Computed values

We ran r²SCAN+rVV10 on Sr3SeS2 [P-3m1] (at T = 600 K) and found that its 50% thermal conductivity accumulation frequency at 100 nm grain size is 76 cm^-1 and its 90% thermal conductivity accumulation frequency at 100 nm grain size is 127 cm^-1.

We ran r²SCAN on Mg5MnSe6 [C2/m] (at 300 K) and found that its 50% thermal conductivity accumulation frequency at 100 nm grain size is 78 cm^-1 and its 90% thermal conductivity accumulation frequency at 100 nm grain size is 158 cm^-1.

When Al6Ge5 [R-3c] (at T = 300 K) is calculated with r²SCAN, the 50% thermal conductivity accumulation frequency at 100 nm grain size is 56 cm^-1 and the 90% thermal conductivity accumulation frequency at 100 nm grain size is 127 cm^-1.

When SrYScTe4 [P2/m] (at 600 K) is calculated with r²SCAN+rVV10, the 50% thermal conductivity accumulation frequency at 100 nm grain size is 50 cm^-1 and the 90% thermal conductivity accumulation frequency at 100 nm grain size is 110 cm^-1.